Simulation summary

a single adsorbed Cu atom on Cu(100) surface-alloyed with Ag to 25% of the top layer was studied in DFT (PBEsol) (remark: not checked against measurements; the added element's arrangement is assumed), where its surface migration energy by the hopping mechanism, easiest direction equals 0.663 eV and its Ea (exchange mechanism, adatom with surface atom) equals 0.595 eV.